Computed values

| compound | space group | case | method | remark | result |
|---|---|---|---|---|---|
| Sr3HfFe2O9 | P-3m1, no. 164 | Mn_Fe center, site fraction 1/6 | PBEsol+U | - | total magnetization of the cell 23 μ_B |
| cubic AlP | - | Br_P center, 6.25% Br substitution | BEEF-vdW | doubtful | total magnetization of the cell 0.146 μ_B; largest atomic spin magnetic moment 0.005 μ_B |
| CuH6N2Br | C2/c, no. 15 | Pb_Cu center, site fraction 1/4 | LDA | - | total magnetization of the cell 1 μ_B; largest atomic spin magnetic moment 0.608 μ_B |
| ZnTe | F-43m | Pt substituting for Zn, 1 in 16 | HSE06 | doubtful | total magnetization of the cell 0.250 μ_B; largest atomic spin magnetic moment 0.085 μ_B |
| double perovskite MgLa2GeO6 | - | Hf_Mg center, site fraction 1/4 | PBEsol | doubtful: the moment doesn't fit the electron count, so bands are partly filled on this k-mesh | total magnetization of the cell 1.698 μ_B; largest atomic spin magnetic moment 0.301 μ_B |
| ScGa3Al2N6 | P-4m2, no. 115 | v_N^× center (site 2 of 3), supercell of 48 atoms | r2SCAN+rVV10 | doubtful: the moment doesn't fit the electron count, so bands are partly filled on this k-mesh | total magnetization of the cell 0.565 μ_B; largest atomic spin magnetic moment 0.050 μ_B |
| YBiO2I2 | - | Te_I center (next to 1 Bi, 4 I, 4 O and 4 Y) in a sheet, site fraction 1/8 | r2SCAN | doubtful | total magnetization of the cell 0.333 μ_B; largest atomic spin magnetic moment 0.208 μ_B |
| hexagonal Gd2O3 | - | S_O center (4-fold site), site fraction 1/18 | PBEsol | - | total magnetization of the cell 84 μ_B; largest atomic spin magnetic moment 6.860 μ_B |